First-principles data

rev-vdW-DF2 gives CHOH adsorbed on Ru(10-15) precovered with 2.4 Me-amd per nm² (1.69 nm² cell, Me-amd: N,N'-dimethylacetamidinate) (remark: this method missed its lab check on clean surfaces) a formation energy (gas-phase references: CH4, H2O, H2) of 0.97 eV.

RPBE//rev-vdW-DF2 gives CH2OH on I/Mo(110) at an I precoverage of 6.2 atoms/nm² (1.12 nm² surface supercell) (remark: the same calculation in rev-vdW-DF2 missed its lab check on clean surfaces) a formation energy (gas-phase references: CH4, H2O, H2) of 2.50 eV and a weakening of adsorption relative to the clean surface (positive if weaker) of 1.16 eV.

rev-vdW-DF2 gives CH3CH2CCHCCHCH adsorbed on Co/Si-terminated CoSi2(110) (remark: this method missed its lab check) a formation energy (reference species: CH4(g), H2(g)) of 5.60 eV.

r²SCAN gives V_O near the interfaces of an Al2O3/SiO2 bilayer on Si(001) (0.9 Å into the amorphous SiO2 from interface 4, the lower (001) face of Si against SiO2, at a site bonded to 2 Si, Fermi level at the VBM of Si, against O2 molecules) (remark: one site in one model; not checked against measurements) a formation energy of the 0 charge state of 5.28 eV.

RPBE//rev-vdW-DF2 gives CHCF2 adsorbed on the Ir(100) surface (remark: the same calculation in rev-vdW-DF2 missed its lab check) a formation energy (gas-phase references: CH4, HF, H2) of 3.68 eV.

r²SCAN predicts that interstitial H near the interface of amorphous Al2O3 on β-Ga2O3(-201) (4.3 Å into the β-Ga2O3 from interface 1, bonded to 1 O at charge +1, bonded to 2 Ga at charge -1, Fermi level at the VBM of β-Ga2O3, against H2 molecules) (remark: one site in one model; not checked against measurements) has a formation energy of the +1 charge state of -2.12 eV and a formation energy of the -1 charge state of 4.75 eV.

r²SCAN gives C_i near the SiO2/4H-SiC(1-100) interface (0.6 Å into the amorphous SiO2 from interface 2, bonded to 1 C + 1 O at charge +2, bonded to 1 C + 2 Si at charge -2, Fermi level at the VBM of 4H-SiC, against graphite) (remark: one site in one model; not converged with the cell's size; not checked against measurements) a formation energy of the -2 charge state of 7.91 eV.

HSE06 predicts that interstitial H near the interface of Hf0.5Zr0.5O2/SiO2 on Si(001) (1.7 Å into the amorphous SiO2 from interface 2, the first interface of SiO2 with Hf0.5Zr0.5O2, bonded to 1 O at charge +1, bonded to 2 Hf at charge -1, Fermi level at the VBM of Si, against H2 molecules) (remark: one site in one model; its depth differs with its charge; not checked against measurements) has a formation energy of the -1 charge state of 0.80 eV.

RPBE//rev-vdW-DF2 predicts that PtF adsorbed on the Pt(111) surface (remark: the same calculation in rev-vdW-DF2 missed its lab check) has a formation energy referenced to solid Pt and gas-phase HF and H2 of 0.98 eV.

r²SCAN predicts that V_O near the a-ZrO2/a-Al2O3 interface (interface 1, depth 5.2 Å into a-Al2O3, first shell of 3 Al, Fermi energy at the a-ZrO2 VBM, molecular O2 as reference) (remark: one site in one model; not checked against measurements) has a formation energy of the +1 charge state of 5.13 eV and a formation energy of the 0 charge state of 6.88 eV.

optB86b-vdW on r2SCAN geometries gives a neutral Al vacancy in IrAl in Pm-3m (remark: not checked against measurements) a formation energy referenced to bulk Al of 1.32 eV.

HISS gives a Ga vacancy near the interface of an Al2O3 layer on an In0.5Ga0.5As(110) substrate (1.0 Å into the In0.5Ga0.5As from interface 1, the upper (110) face of In0.5Ga0.5As against Al2O3, at a site bonded to 3 As + 1 O, Fermi level at the VBM of In0.5Ga0.5As, against α-Ga) (remark: one site in one model; includes a wider rearrangement of the stack; the carrier is trapped on other atoms nearby; a hybrid's energy for a metal is a doubtful reference; not checked against measurements) a formation energy of the -2 charge state of 3.92 eV.

rev-vdW-DF2 gives NiCl on the Ni-precovered (7.8 atoms nm⁻²), Ni/Si-terminated NiSi(111) surface (1.16 nm² surface supercell) (remark: this method missed its lab check on clean surfaces) a formation energy referenced to solid Ni and gas-phase HCl and H2 of -1.61 eV and a weakening of adsorption relative to the clean surface (positive if weaker) of 0.30 eV.

r2SCAN+rVV10//rev-vdW-DF2 predicts that SiH2 adsorbed on Ru/Si-terminated CsCl-type RuSi(110) precovered with 8.2 Si per nm² (0.97 nm² cell) (remark: the same calculation in rev-vdW-DF2 missed its lab check on clean surfaces) has a formation energy (reference species: SiH4(g), H2(g)) of -1.16 eV and a weakening of adsorption relative to the clean surface (positive if weaker) of -0.34 eV.

HSE06 gives a Ga vacancy near the interface of a HfO2 layer on a GaN(0001) substrate (6.1 Å from interface 1 on the GaN side, GaN (0001) (Ga face) meets HfO2, 4 N bonded site, EF − E_VBM(GaN) = 0, elemental reference α-Ga) (remark: one site in one model; a broken-symmetry spin state; a hybrid's energy for a metal is a doubtful reference; not checked against measurements) a formation energy of the +1 charge state of 7.13 eV.

optB88-vdW//rev-vdW-DF2 gives atomic C on the (110) facet of CoAl terminated by both Al and Co, precovered with 6.6 Al(CH3) per square nanometre (0.91 nm² surface supercell) (remark: the same calculation in rev-vdW-DF2 missed its lab check on clean surfaces) a formation energy (reference species: CH4(g), H2(g)) of 2.07 eV and a weakening of adsorption relative to the clean surface (positive if weaker) of 0.56 eV.

rev-vdW-DF2 predicts that adsorbed Al(CH2CHCH2)Cl on Al-terminated Ni2Al3(10-11) (remark: this method missed its lab check) has a formation energy taking Al(s), CH4(g), HCl(g) and H2(g) as the reference states of 0.12 eV.

optB88-vdW//rev-vdW-DF2 predicts that Al/Ru-terminated RuAl(110) with adsorbed CNH2 (remark: the same calculation in rev-vdW-DF2 missed its lab check) has a formation energy (gas-phase references: CH4, NH3, H2) of 0.62 eV.

optB88-vdW//rev-vdW-DF2 predicts that Al(CH3)2 adsorbed on Al/Ni-terminated NiAl(110) precovered with 1.2 iPr-amd per nm² (1.64 nm² cell, iPr-amd: N,N'-diisopropylacetamidinate) (remark: the same calculation in rev-vdW-DF2 missed its lab check on clean surfaces) has a formation energy referenced to solid Al and gas-phase CH4 and H2 of 0.03 eV.

HISS gives O interstitial near the amorphous HfO2/amorphous Al2O3 interface (d = 1.7 Å into a-Al2O3 (interface 1), coordination 2 Al + 1 Hf for charge +2 and 3 Al for charge -2, Fermi level at the a-HfO2 valence-band maximum, μ from O2 molecules) (remark: one site in one model; its depth differs with its charge; not checked against measurements) a formation energy of the -1 charge state of 3.90 eV.

optB88-vdW//rev-vdW-DF2 predicts that Rh(CH2CHCH2) on the Al-precovered (11.9 atoms nm⁻²), Al/Rh-terminated RhAl(110) surface (1.01 nm² surface supercell) (remark: the same calculation in rev-vdW-DF2 missed its lab check on clean surfaces) has a formation energy referenced to solid Rh and gas-phase CH4 and H2 of 0.67 eV.

HISS gives interstitial O near the interface of amorphous Al2O3 on amorphous InGaZnO4 (0.9 Å into the amorphous Al2O3 from interface 2, bonded to 2 O at charge +2, bonded to 3 Al at charge -2, Fermi level at the VBM of amorphous InGaZnO4, against O2 molecules) (remark: one site in one model; not checked against measurements) a formation energy of the -1 charge state of 4.13 eV and a formation energy of the -2 charge state of 6.51 eV.

RPBE//rev-vdW-DF2 gives SiHI2 coadsorbed with a pre-existing CH3CH(CH3)O adlayer (4.4 per nm²) on Si-terminated C54-TiSi2(111) (1.36 nm² surface supercell) (remark: the same calculation in rev-vdW-DF2 missed its lab check on clean surfaces; the surface itself rearranges; the layer rearranges into a higher form than its reference, and a lower one may exist; the layer has a lower arrangement that the search missed; the search may have missed a lower arrangement of the layer) a formation energy (gas-phase references: HI, SiH4, H2) of 1.50 eV and a weakening of adsorption relative to the clean surface (positive if weaker) of 2.97 eV.

r²SCAN gives N_O defect near the interface between amorphous SiO2 and the amorphous InGaZnO4 beneath it (1.3 Å into the amorphous InGaZnO4 from interface 1, at a site bonded to 1 Ga + 2 In, Fermi level at the VBM of amorphous InGaZnO4, against N2 molecules and O2 molecules) (remark: one site in one model; includes a wider rearrangement of the stack; a lower state of another sort isn't counted; not converged with the cell's size; an unsure charge correction; not checked against measurements) a formation energy of the +5 charge state of -0.20 eV.